HSE06 on r²SCAN geometries gives a Ga atom (bonded to 4 O; 2.69 Å from the defect) at interstitial H (charge -1; as H on metal; nearest metals In at 1.8 Å, Ga at 2.5 Å, Ga at 2.7 Å, Ga at 2.9 Å and Ga at 3.0 Å) in amorphous In-Ga-O with In:Ga = 1:5 (remark: such values missed their lab check; a learned potential made the glass; usually not the lowest form at this charge) a gallium-71 quadrupolar coupling C_Q of -10.5 MHz. LDA on r²SCAN+rVV10 geometries predicts that a shorted capacitor of polar (Pca21) ZrO2 (111) between Ru(0001) electrodes (6 cation planes thick, hcp Ru strained to fit the film, abrupt single-domain model, polarization counted from cubic fluorite, with 1/2 F added for each outermost cation at its top interface, polarized away from the top interface) (remark: the same calculation in HSE06 missed its lab check) has an n-type Schottky barrier with polarisation pointing away from the interface of 1.41 eV, an electron Schottky barrier height with polarization pointing toward the interface of 1.58 eV, a hole Schottky barrier height with polarization pointing away from the interface of 2.41 eV and a hole injection barrier at the electrode to which the polarization points of 2.23 eV. PBE0-D3(BJ) on r²SCAN+rVV10 geometries gives the reaction B-N + CH3OH → B-OCH3 + H-N of one molecule with one B-N bond in a-SiBCN containing 8 at.% H (Si28B24N54C8H10 cell) (at one 1.51 Å bond picked as typical, with the attacked B bonded to 2 N and 1 C, and the leaving N to 1 B and 2 Si at angles of 124° and 140° to the bond) (remark: the glass is a bond-switching model; this glass's gap and easiest reactions may be those of defects; the attacked bond doesn't fully break) a calculated zone-center band gap of the transition-state supercell of 3.84 eV and a calculated Γ-point electronic gap of the cell in the reaction's final state of 3.86 eV. optB88-vdW on rev-vdW-DF2 geometries predicts that an ordered monolayer of the sulfonic acid C18H38O3S (R-SO3H → RSO3* + ½ H2, R = octadecyl) on bare Ag(111) surface (3.47 molecules per nm², 1 per cell) (remark: not checked against measurements; noisy by about 0.05 eV) has a bare-surface work function Φ0 of 4.81 eV. DD-r²SCAN gives the Tc_{Si} defect in α-quartz SiO2 [P3_221] (net spin 4 μB at charge -1 and 3 μB at charge -2) (remark: such barriers missed their lab check, and real ones can be far lower) a classical activation energy for electron capture at charge -1, from the CC diagram of 0.04 eV and a Marcus barrier for electron capture in charge state -1 of 0.05 eV. r2SCAN meta-GGA predicts that an O atom (bonded to 1 In and 2 Ga; 3.47 Å from the defect) at an O vacancy holding two H (charge 0; as two H on metals; the missing O was bonded to 1 In and 2 Ga; nearest metals Ga at 1.8 Å, In at 2.2 Å, Ga at 2.4 Å, Ga at 3.4 Å and Ga at 3.8 Å) in a-In–Ga–Zn–O with cation ratio In:Ga:Zn = 2:3:1 (remark: such values missed their lab check; a learned potential made the glass) has an electric quadrupole coupling constant C_Q of the O-17 nucleus of 4.97 MHz and an EFG asymmetry parameter η of 0.48. r²SCAN on HSE06 geometries gives the In_{Ga}-F_{N} associate in wurtzite GaN [P6_3mc] (charge +1, spin 1/2, about Cs symmetry, nucleus: Ga with 3 N at 1.90 to 1.91 Å and 1 F at 2.10 Å, 3.33 Å from the atom with the most spin, mean of 2 alike) (remark: this charge is never the stable one; the isotropic part lacks core polarization; in a test radical the isotropic part was over 25% off the all-electron value) a Fermi contact term for ⁶⁹Ga of 60.9 MHz and a ⁶⁹Ga anisotropic hyperfine parameter b (A∥ = a + 2b) of 10.4 MHz. PBEsol ΔSCF on r²SCAN+rVV10 geometries gives an N atom (in C6H18N3Zr; bonded to 2 C and Zr; one of 2 alike) of the adsorbed product of the step O-H* + Zr(NMe2)4 → O-Zr(NMe2)3* + HNMe2 on (-111)-oriented monoclinic HfO2 with a hydroxylated surface holding 2.3 terminal OH, 2.3 bridged OH and 2.3 H2O per square nanometre (coverage 0.76 per nm²) (remark: its lab check passed, but had no case like this; the product may have lower forms) a N 1s binding energy (referenced to the vacuum level of the adsorbate-free surface, calibrated to one measured line) of 402.68 eV. HSE06 on r²SCAN geometries predicts that cubic BN (F-43m) with Ge at 3.12% of the N positions and a dopant density of 2.7 × 10²¹ /cm³ (periodic array of neutral dopants, at the undoped r2SCAN lattice, site symmetry 3m, no spin-orbit coupling) (remark: not checked against measurements; another form is close in energy, and other methods may prefer it) has a calculated mean energy of the lowest minority-spin Ge p level in the gap (above the valence band edge) of 2.11 eV, a calculated bottom of the lowest minority-spin Ge p level in the gap (above the valence band edge) of 1.94 eV, a calculated top of the lowest minority-spin Ge p level in the gap (above the valence band edge) of 2.40 eV, a filling of the lowest minority-spin Ge p level in the gap of 100 % and a share on Ge of the lowest minority-spin Ge p level in the gap of 35 %. B2GP-PLYP-D3(BJ)//ωB97X-D3(BJ) gives the gas-phase ion-pair formation e⁻ + BMe3(NHMe2) → BMe2(NHMe2)⁺ + CH3⁻ + e⁻ (remark: not checked against measurements) a thermochemical threshold Eth(0 K) of 8.23 eV. rev-vdW-DF2 predicts that the band of the Si-H stretch of SiH bonded to two Ge and Si (2 modes per cell) at the reacting site before the step H* + H* → H2(g) (at the two atoms of one dimer (Si-H and Si-H)) on otherwise clean Si0.25Ge0.75(001)-2×1 (2.5 nm² cell) has an intensity-weighted mean harmonic frequency of 2079 cm-1. rev-vdW-DF2 predicts that an ordered monolayer of the thiol C18H38S (R-SH → RS* + ½ H2, R = octadecyl) on theta-TaN(0001) terminated by Ta (5.38 molecules per nm², 2 per cell) (remark: this kind of calculation missed its lab check; such changes were mostly too negative) has a WF shift vs. uncoated substrate of -2.57 eV.